{"compound": "Ca2C2H", "space_group": "C2/c", "method": "r2SCAN", "interband part of Im ε(ω) at a photon energy of 3 eV": 1.4, "interband part of Im ε(ω) at a photon energy of 5 eV": 3.7}
{"compound": "W2Cr3Mn", "space_group": "R-3m", "method": "r2SCAN", "W-5d N(EF) per eV per W atom": 0.70, "Cr-3d N(EF) per eV per Cr atom": 0.80, "Mn-3d N(EF) per eV per Mn atom": 0.79}
{"compound": "LiPb2BrCl4", "space_group": "C2/m", "method": "r2SCAN+rVV10", "energy above hull (E_hull) [meV/atom]": 34, "cohesive energy Ec [eV atom⁻¹]": 3.34, "volumetric mass density [g cm⁻³]": 5.39, "spin-orbit-corrected formation energy per atom [eV atom⁻¹]": -1.448}
{"compound": "Mn4AuS8", "space_group": "F-43m", "method": "r2SCAN", "absolute local spin moment on Mn including SOC [Bohr magnetons]": 3.32, "total spin moment M_spin with spin–orbit coupling (SOC) [μB per formula unit]": 13.00}